First-principles data

1. Sc₃SiS₂ (Cmcm, #63): r2SCAN density 3.52 g/cc, decomposition energy (negative if stable) 9 meV per atom, cohesive energy 5.48 eV per atom, N(EF) 0.43 per eV per atom
2. AgCu₂SbTe₄ (I-42m, #121), Cᵢ: r2SCAN+rVV10 ΔV on adding one C atom 5.1 Å³, change in total magnetic moment of the cell on adding one C atom 0.00 Bohr magnetons
3. CoFe₈Ga₇Te₈O₄₈ (P312, #149): HSE06 maximum on-site magnetic moment 4.14 Bohr magnetons, spontaneous magnetization 0.00 T, magnetic energy difference ΔE = E_other − EFM (lowest-energy other order) -18 meV per magnetic atom
4. Ga₃O₃N (R-3m, #166): an optimally tuned hybrid with spin-orbit coupling calculated VBM–CBM gap 3.9 eV
5. SmCr₄Al₈ (I4/mmm, #139): r2SCAN+rVV10 density 4.50 g/cc, decomposition energy (negative if stable) 0 meV per atom, N(EF) 0.27 per eV per atom
6. VFe₃Al₂(0001) (P-3m1, #164): r2SCAN surface formation energy 2.2 J/m²
7. SrBi₂O₆ (P-31m, #162): r2SCAN E_f -1.5 eV per atom
8. chalcopyrite copper gallium diselenide (I-42d, #122): HSE06 calculated Eg^dir 1.39 eV, calculated Eg (with SOC) 1.33 eV [expt.: band gap = 1.68 eV (chalcopyrite), band gap = 1.7 eV (chalcopyrite, direct)]
9. Ca8La8Mn7Fe8NbO48 (P1): r2SCAN+U maximum on-site magnetic moment 3.95 Bohr magnetons, spontaneous magnetization 0.68 T, magnetic energy difference ΔE = E_other − EFM (lowest-energy other order) -15 meV per magnetic atom
10. double perovskite Ca₂ScTaO₆(10-1): the study of adsorption in HSE06+D4 (starting from r2SCAN's structures) HSE06+D4 adsorption energy of hydrogen 0.77 eV
11. CuMg₃O₄ (I4/mcm, #140): HSE06 calculated VBM–CBM gap 2.6 eV
12. Mg₇Hg₈ZnO₁₆ (C2/m, #12): r2SCANh V/N 13 A^3/atom
13. Y₂NiZn (P2₁/m, #11): r2SCAN shear modulus G 18 GPa, modulus of elasticity in tension 50 GPa
14. MnIr₂ (Cmcm, #63): r2SCAN V/N 14 A^3/atom
15. Ti₄SiN₂ (P6₃/mmc, #194): r2SCAN E_f -1.3 eV per atom
16. KHoS2 (R-3m): r2SCAN E_f -2.2 eV per atom
17. brannerite-type cobalt metavanadate(201): r2SCAN+U surface formation energy 0.6 J/m²
18. Hg₃In₂S₆ (R3, #146): G0W0 from r2SCAN (with r2SCAN's spin-orbit coupling added) calculated direct QP gap (G₀W₀+SOC) 1.60 eV, calculated energy difference between the lowest direct and fundamental quasiparticle gaps (G₀W₀ including spin–orbit coupling) 0.00 eV
19. TiRhGe(210) (Pnma, #62): r2SCAN surface formation energy 1.8 J/m²
20. TaIr₂Te₂ (Pbam, #55): r2SCAN+rVV10 E_f -0.4 eV per atom
21. Sc₅SbTe₅ (C2/m, #12): r2SCAN bulk modulus 56 GPa
22. AgHgS (C2/m): r2SCAN E_f -0.2 eV per atom
23. AcAu₄Zn₆(21-31) (P-6m2, #187): r2SCAN surface formation energy 1.0 J/m²
24. Ba7RhTi20O36 (P1): r2SCAN+U V/N 12 A^3/atom